{"compound": "1T-TiSe2", "space_group": "P-3m1", "system": "sheet, 3 layers", "method": "optB88-vdW", "density of states within about 0.2 eV of the Fermi energy [states/eV per atom]": 0.295}
{"compound": "rock-salt scandium phosphide (001) surface", "system": "d_slab = 10.6 Å", "method": "DFT (PBE)", "density of states within about 0.2 eV of the Fermi energy [states/eV per atom]": 0.119}
{"compound": "NiCo2Ti3Si3 (110) surface", "space_group": "Amm2", "system": "d_slab = 5.2 Å", "method": "DFT (PBE)", "density of states within about 0.2 eV of the Fermi energy [states/eV per atom]": 0.982}
{"compound": "ordered Hf0.5Ti0.5Si", "system": "(100) surface slab, approximately 7 Å thick, indexed in the ordered unit cell, with Nb on the outermost Ti sites", "method": "revPBE", "density of states within about 0.2 eV of the Fermi energy [states/eV per atom]": 0.653}
{"compound": "praseodymium (Pr)", "space_group": "P6_3/mmc", "system": "(0001) slab, d_slab = 5.6 Å", "method": "DFT (PBEsol)", "density of states within about 0.2 eV of the Fermi energy [states/eV per atom]": 6.238, "spin polarization around the Fermi energy [%]": 77.09, "largest local spin magnetic moment μ_spin [μ_B]": 2.036}
{"compound": "WSiC2", "space_group": "P3m1", "system": "(11-20) surface, 4.6 Å film", "method": "DFT (PBEsol)", "density of states within about 0.2 eV of the Fermi energy [states/eV per atom]": 0.426}
{"compound": "zirconium ditelluride (ZrTe2)", "space_group": "P-3m1", "method": "DFT (LDA)", "density of states within about 0.2 eV of the Fermi energy [states/eV per atom]": 0.345, "Fermi velocity averaged over the Fermi surface [10⁵ m/s]": 5.395}
{"compound": "copper(II) oxide (CuO)", "system": "(101) surface slab, about 8 Å thick, with selenium in place of the outermost oxygen", "method": "DFT (r2SCAN)", "density of states within about 0.2 eV of the Fermi energy [states/eV per atom]": 0.323, "spin polarization around the Fermi energy [%]": -2.93, "largest local spin magnetic moment μ_spin [μ_B]": 0.475}
{"compound": "NiAs-type VP", "space_group": "P63/mmc", "method": "DFT (PBE)", "density of states within about 0.2 eV of the Fermi energy [states/eV per atom]": 0.649, "Fermi velocity averaged over the Fermi surface [10⁵ m/s]": 2.339}
{"compound": "WIrO5 (010) surface", "space_group": "Amm2", "system": "d_slab = 3.9 Å", "method": "DFT (PBEsol)", "density of states within about 0.2 eV of the Fermi energy [states/eV per atom]": 0.256}
{"compound": "silver gallium oxide (AgGaO2)", "space_group": "P3m1", "method": "revPBE", "remark": "doubtful", "density of states within about 0.2 eV of the Fermi energy [states/eV per atom]": 0.192}
{"compound": "Sn2Cd2Ni3 (110) surface", "space_group": "C2/m", "system": "d_slab = 8.0 Å", "method": "DFT (r2SCAN)", "density of states within about 0.2 eV of the Fermi energy [states/eV per atom]": 0.622}